First-principles data

crystal & space group & theory & remark & formation energy [eV/atom] \\
\hline
scandium gallium aluminum selenide Sc$_{2}$GaAlSe$_{6}$ & R3 & DFT (LDA) & doubtful: it includes the strain energy of another functional's geometry & -1.13 \\
CrCoB2 & Pmn21 & RPBE & doubtful: it includes the strain energy of another functional's geometry & -0.34 \\
potassium lithium osmium oxide K$_{2}$LiOs$_{2}$O$_{6}$ & R-3 & MACE-MPA-0 (machine-learned potential) & - & -1.41 \\
Zn$_{2}$CdPb intermetallic & F-43m & DFT-PBEsol & - & 0.26 \\